{"formula": "Cu2AgB", "sg": "R3m, #160", "case": "fixed Pd2AgB cell", "xc": "HISS", "remark": "doubtful: the k-mesh, or the interpolation on it, may be too coarse", "mean density of states in a window of roughly ±0.2 eV centred on EF [states/eV per atom]": 0.230, "mean carrier speed at the Fermi energy [10⁵ m/s]": 8.855}
{"formula": "Sc2TeS2", "sg": "Cc", "xc": "DFT (r2SCAN)", "computed Eg [eV]": 0.48}
{"formula": "Ba4La2AlInO2", "sg": "I4/mmm, #139", "xc": "MACE-MPA-0 (machine-learned potential)", "bulk modulus [GPa]": 38}
{"formula": "Ba2HfO4", "sg": "Pbam", "xc": "HSE12", "remark": "without LO-TO splitting", "highest optical phonon frequency at Γ [cm-1]": 638}
{"formula": "Ti3Zn2Cd", "sg": "Cmmm, #65", "case": "fixed Ti3Zn2Ga cell", "xc": "PBEsol+DMFT", "computed Eg [eV]": 0.00}
{"formula": "LiCa2AgBr6", "sg": "R3, #146", "case": "fixed LiCa2AgCl6 cell", "xc": "DFT (PBEsol)", "computed lowest direct band-gap energy E_dir [eV]": 3.565}
{"formula": "Au5Se", "sg": "P-62m, #189", "xc": "MACE-MPA-0 (machine-learned potential)", "volume [Å^3/atom]": 18.7}
{"formula": "NaLiCa2SbP", "sg": "Pm, #6", "xc": "HSEsol", "electron band mass [m_e]": 0.37}
{"formula": "pyrochlore La2Hf2O7", "sg": "Fd-3m", "xc": "DFT (r2SCAN)", "remark": "without LO-TO splitting", "highest optical phonon frequency at Γ [cm-1]": 756, "experiment": "highest zone-centre phonon = 755 cm⁻¹ (pyrochlore, powder, highest Raman-active mode, F2g, Raman spectroscopy)"}
{"formula": "H3OCl", "sg": "R3m, #160", "xc": "rVV10", "remark": "doubtful: two programs disagree under rVV10", "volume [Å^3/atom]": 11.0}
{"formula": "LaAgGaIn", "sg": "F-43m, #216", "xc": "DFT (PBEsol)", "remark": "without LO-TO splitting", "highest optical phonon frequency at Γ [cm-1]": 149}
{"formula": "SrNiSi", "sg": "P4/nmm", "case": "+0.5% biaxial strain in the (001) plane", "xc": "DFT (PBEsol)", "lowest zone-center optical phonon frequency (negative if imaginary) [cm-1]": 84.76}